At the HSE06 hybrid DFT level, substitutional Mg in Si (charge +1, spin 3/2, about Td symmetry, nucleus: Si with 3 Si at 2.33 Å and 1 Mg at 2.59 Å, 2.59 Å from the atom with the most spin, mean of 4 alike) (remark: the isotropic part lacks core polarization) shows a ²⁹Si isotropic hf coupling (A_xx + A_yy + A_zz)/3 of -20.1 MHz and an anisotropic HF interaction constant b for ²⁹Si (defined by A∥ = a + 2b) of -13.5 MHz.